wz-ZnO with Y and compensating vacancies on 4.17% and 2.08% of the cation lattice sites, respectively, stress-free, one quasi-random Zn45Y2O48 cell, single domain
functional: DFT (r2SCAN)
remark: not checked against measurements
piezoelectric constant e33: 1.35 C/m²
piezoelectric constant e31: -0.51 C/m²
piezoelectric constant e15: -0.44 C/m²
piezoelectric constant e31,f of a clamped film: -1.18 C/m²

Y-doped polar orthorhombic Hf0.75Zr0.25O2 (Pca2₁) with Y on 12.5% of cation sites and charge-compensating vacancies on 3.12% of O sites, stress-free, one quasi-random Hf21Zr7Y4O62 cell, single domain, axis 1 the long one and 3 along the polarization as counted from fluorite
functional: DFT (LDA)
remark: not checked against measurements
piezoelectric constant e33: -0.81 C/m²
piezoelectric constant e31: 0.27 C/m²
piezoelectric constant e32: -0.98 C/m²
piezoelectric constant e15: 0.28 C/m²
piezoelectric constant e24: 0.83 C/m²

anion-doped polar o-HfO2 with 3.12% of the anion sites occupied by C and 3.12% of the O sites vacant as charge compensation, stress-free, Hf32C2O60 cell, single domain, axis 1 the long one and 3 along the polarization as counted from fluorite
functional: DFT-PBEsol
remark: not checked against measurements
piezoelectric constant e33: -1.25 C/m²
piezoelectric constant e31: -1.28 C/m²
piezoelectric constant e32: -1.15 C/m²
piezoelectric constant e15: -0.01 C/m²
piezoelectric constant e24: 0.72 C/m²

Be-Si co-doped wurtzite GaN with 4.17% Be and 4.17% Si on the cation sites, stress-free, one quasi-random Ga44Be2Si2N48 cell, single domain
functional: r²SCAN+rVV10
remark: not checked against measurements
piezoelectric constant e33: 0.75 C/m²
piezoelectric constant e31: -0.42 C/m²
piezoelectric constant e15: -0.28 C/m²
piezoelectric constant e31,f of a clamped film: -0.60 C/m²

yttrium- and cerium-doped Pca2_1 HfO2 with the two dopants on 6.25% and 3.12% of the cation sites respectively and 1.56% of the O sites vacant for charge compensation, stress-free, one quasi-random Hf29Y2CeO63 cell, single domain, axis 1 the long one and 3 along the polarization as counted from fluorite
functional: hybrid DFT (HSE06)
remark: not checked against measurements
piezoelectric constant e33: -1.18 C/m²
piezoelectric constant e31: -1.55 C/m²
piezoelectric constant e32: -1.34 C/m²
piezoelectric constant e15: -0.22 C/m²
piezoelectric constant e24: 0.53 C/m²

w-ZnO:Ca with Ca at 25% of cation sites, (0001) film at +3% biaxial strain, one quasi-random Zn36Ca12O48 cell, single domain
functional: DFT-PBEsol
remark: not checked against measurements
piezoelectric constant e33: 2.02 C/m²
piezoelectric constant e31: -0.40 C/m²
piezoelectric constant e15: -0.29 C/m²
piezoelectric constant e31,f of a clamped film: -1.96 C/m²

Be-doped polar orthorhombic HfO2 (Pca2₁) with Be on 3.12% of cation sites and charge-compensating vacancies on 1.56% of O sites, (111) film at -2% biaxial strain, one quasi-random Hf31BeO63 cell, single domain, axis 1 the long one and 3 along the polarization as counted from fluorite
functional: r²SCAN+rVV10
remark: not checked against measurements
piezoelectric constant e33: -1.93 C/m²
piezoelectric constant e31: -1.16 C/m²
piezoelectric constant e32: -1.45 C/m²
piezoelectric constant e15: -0.09 C/m²
piezoelectric constant e24: 0.59 C/m²

Zn-doped polar orthorhombic ZrO2 (Pca2₁) with Zn on 3.12% of cation sites and charge-compensating vacancies on 1.56% of O sites, (001) film at +2% biaxial strain, one quasi-random Zr31ZnO63 cell, single domain, axis 1 the long one and 3 along the polarization as counted from fluorite
functional: DFT (r2SCAN)
remark: not checked against measurements
piezoelectric constant e33: -1.93 C/m²
piezoelectric constant e31: -3.26 C/m²
piezoelectric constant e32: -2.22 C/m²
piezoelectric constant e15: -0.58 C/m²
piezoelectric constant e24: 0.52 C/m²